When lithium hydrogen sulfide (LiHS) [Pmc21, orthorhombic] is calculated with HSE06@PBE, the computed largest spacing between adjacent energy levels near the Fermi level is 4.621 eV and the computed energy gap between occupied and unoccupied states is 4.621 eV.